At the LAK level, CaLaInSn (space group F-43m) shows a density of states within about 0.2 eV of the Fermi level of 0.529 states/eV per atom and a mean Fermi velocity of 6.901 10⁵ m/s.